Simulation summary

With r²SCAN+rVV10, we obtain for polar o-HfO2 co-doped with cation-site Y (3.12%) and anion-site H (1.56%) (stress-free, one quasi-random Hf31YO63H cell) (remark: not checked against measurements) a Hill bulk modulus of 226 GPa and a Hill shear modulus of 118 GPa.

Calculations on polar orthorhombic (Pca21) HfO2 with Sr on 6.25% of the cation sites and compensating vacancies on 3.12% of the O sites (clamped to the polar phase's (001) plane at 0% biaxial strain, in its own lowest orientation, one quasi-random Hf30Sr2O62 cell) with r²SCAN+rVV10 (remark: not checked against measurements) yield an energy relative to the polar Pca21 film of 0.0 meV per formula unit.